WS2, sheet; MS2; ionization energy 5.83 eV
orthorhombic Hf4Ta3 (#44); WC; DOS within ~0.2 eV of EF 1.293 states/eV per atom
CrTaN2 (P4/mmm), spins alternating (110) planes; DFT-PBE; D_calc 10.80 g/cm^3; average distance from each atom to its closest neighbor 2.138 Å
cubic ScRh3C (#221), on the lattice of ErRh3C; DFT-PBEsol (remark: without LO-TO splitting); highest optical phonon frequency at Γ 374 1/cm
monoclinic Li5SbO5 (#12); DFT-PBE; electron effective mass 0.52 m_0
orthorhombic ordered Hf0.25Ti0.75O2 (#65), -1.5% uniaxial strain along [010]; HSEsol; calculated VBM–CBM gap 3.42 eV
monoclinic Pb3Ge7C2 (#8); PET-OMAD-S (machine-learned potential); Hill shear modulus 9.41 GPa; VRH Young's modulus 26.54 GPa; isotropic Poisson ratio (VRH) 0.410; polycrystalline longitudinal sound velocity 2.946 km/s; transverse acoustic velocity vT in polycrystalline form 1.150 km/s; θD^el 137.6 K
rhombohedral MgZnHf2O6 (#146), at 6 GPa; DFT-r2SCAN; D_calc 8.159 g/cm^3
Ge9Si (R3m); DFT (LDA); lattice parameter a 3.965 Å; c-axis lattice parameter 48.52 Å; D_calc 5.140 g/cm^3; average distance from each atom to its closest neighbor 2.420 Å; shortest Ge–neighbor distance in the first coordination shell 2.387 Å; longest Ge bond length in the first coordination shell 2.443 Å
trigonal BaCa2Sb2 (#164), on the lattice of BaCa2Bi2; PET-OMat-S (machine-learned potential); Hill shear modulus 15.52 GPa; VRH Young's modulus 38.33 GPa; elastic stiffness coefficient c11 45.57 GPa; elastic stiffness coefficient c12 17.52 GPa; elastic stiffness coefficient c13 14.38 GPa; elastic stiffness coefficient c33 35.64 GPa
Ni3Cu3Sn2 (Pmm2), +0.5% uniaxial strain along [001]; DFT-PBEsol; lattice parameter a 4.267 Å; unit cell dimension b 5.331 Å; c-axis lattice parameter 4.591 Å; D_calc 9.607 g/cm^3; average distance from each atom to its closest neighbor 2.569 Å; shortest Ni–neighbor distance in the first coordination shell 2.535 Å
rhombohedral In5PAs2Sb2 (#160); DFT-PBE; formation enthalpy -0.16 eV atom⁻¹
monoclinic Fe3Ni2 (#12); DFT-PBE; shortest Fe–neighbor distance in the first coordination shell 2.434 Å; longest Fe bond length in the first coordination shell 2.864 Å
tetragonal Al4N2AsSb (#111); DFT-r2SCAN; formation enthalpy -0.57 eV atom⁻¹
CsLiTaNbO6 (R3m); SevenNet-l3i5+D3(BJ) (machine-learned potential); min. optical phonon freq. at Γ (imag. as negative) 93.25 1/cm
BaSr2O3 (P-3m1), -2% uniaxial strain along [0001]; DFT-PBEsol; atomic volume 18.0 Å³/atom